First-principles data

We ran rev-vdW-DF2 on the reaction Rh(acac)(CO)2(g) + 27/4 O2(g) → Rh(s) + 7 CO2(g) + 7/2 H2O(g) (acac: acetylacetonate) (remark: this method missed its lab check, putting depositions too far uphill) and found that its electronic reaction energy is -28.59 eV, its reaction free energy with each gas at 1 bar (200 °C) is -29.95 eV, its reaction free energy with each gas at 1 bar (300 °C) is -30.25 eV and its reaction free energy with each gas at 1 bar (400 °C) is -30.56 eV. We ran DLPNO-CCSD(T)/CBS//B3LYP-D4 plus ωB97M-V/SMD solvation with no outer waters on the aqueous equilibrium [Ag(H2O)5]⁺ + C3H3N2⁻ ⇌ [Ag(C3H4N2)(OH)] + 4 H2O (ligand, in any protonation state: pyrazole) (remark: the same calculation in ωB97M-V/SMD missed its lab check; the method's mean absolute error on like measurements is 9.5 log units; a structure keeps a stray imaginary mode) and found that its log10 of the binding constant at 25 °C is 17.3. We ran r2SCAN+rVV10 on the reaction Si-H + HF → Si-F + H2 of one molecule with one Si-H bond in hydrogenated a-SiCN containing 21 atom % H (Si₄₆N₃₂C₂₆H₂₈ supercell) (at one 1.49 Å bond picked as typical, with the attacked Si bonded to H at 1.49, N at 1.80, C at 1.88 and C at 1.96 Å, and the leaving H to 1 Si) (remark: the glass is a bond-switching model; this glass's gap and easiest reactions may be those of defects) and found that its theoretical gap of the cell at Γ (before the molecule comes) is 1.77 eV, its theoretical gap of the cell at Γ (with the molecule beside it, before it reacts) is 1.66 eV, its theoretical gap of the cell at Γ (at the transition state) is 1.52 eV and its theoretical gap of the cell at Γ (in the product) is 1.77 eV. When the reaction C4H9S* → C4H8 + SH* at a full inhibitor layer of butanethiol (bound by BuSH → C4H9S* + ½ H2; 5.9 per nm²) on bare Mo(110) (1.54 nm² cell) is calculated with r2SCAN+rVV10 (remark: this method missed its lab check on layers' densities and losses), the reaction energy (to the adsorbed products) is 1.15 eV, the reaction energy (to the separated products) is 1.62 eV and the desorption energy of the gaseous product is 0.46 eV. When the gas-phase reaction Ir(hfac)3 → Ir(hfac)2 + hfac (hfac: hexafluoroacetylacetonato) is calculated with a collision-limit estimate on r2SCAN-D4//PBE0-D3(BJ) (remark: not checked against measurements), the log10 of an upper bound on the high-pressure rate constant in s⁻¹ (200 °C) is -15.3, the log10 of an upper bound on the high-pressure rate constant in s⁻¹ (300 °C) is -8.7 and the log10 of an upper bound on the high-pressure rate constant in s⁻¹ (400 °C) is -4.1. We ran r2SCAN+rVV10 on the band of the antisymmetric Si-C stretch of CH3 bonded to Si (mixed with the rock of CH3 bonded to Si; one mode per cell) at the reacting site after the step N-H* + SiMe3Cl → N-SiMe3* + HCl on (0001) face of beta-Si₃N₄ carrying 6.0 NH₂ sites and 6.0 NH sites per nm² (1.5 nm² cell) (remark: the product may have lower forms) and found that its mean length of the stretching bonds is 1.873 Å, its Cartesian force constant between the bond's two atoms (along the bond) is 14.4 eV/Å² and its share of the named motion in the band is 43 %. We ran transition-state theory on rev-vdW-DF2//r2SCAN+rVV10 on methoxo(methyl)bis(methylcyclopentadienyl)hafnium adsorbed on model native oxide of W: a-WO₃, 4.1 OH nm⁻² (1.46 nm² cell, gas at 10 Pa) (remark: not checked against measurements; one patch of a glass that a learned potential made) and found that its log10 of the equilibrium fractional coverage by the intact molecule, ignoring reactions (250 °C) is -7.3. When anatase-type TiO₂ with Zr occupying 1 of the Ti sites in 8 formula units ((101) film at 0% biaxial strain, space group P-42m, the ideal anatase cell's axes) is calculated with LDA (remark: not checked against measurements), the lattice constant a is 3.768 Å, the lattice constant b is 3.768 Å, the lattice constant c is 9.634 Å and the volume per formula unit is 34.20 Å³.